At the r2SCAN meta-GGA level, TiWNiAl5 (P2) (uniaxially strained by +3% along [010]) shows a reflectance at 589 nm of 48.09 %, a refractive index at 589 nm of 3.504, an Im(ñ) at 589 nm of 2.591, a refractive index at 193 nm of 1.690 and an Im(ñ) at 193 nm of 2.855.